crystal, system, theory, remark, harmonic frequency [cm⁻¹]
α-cristobalite SiO2(101) with 4.9 single silanols per nm², "band of the skeletal bend at N bonded to two C and Hf (mixed with the rock of CH3 bonded to C; the highest in wavenumber of 3 such; one mode per cell) at the reacting site after the step O-H* + Hf(NEt2)4 → O-Hf(NEt2)3* + HNEt2, 1.6 nm² cell", PBEsol, such values missed their lab check in r2SCAN+rVV10; the product may have lower forms, 552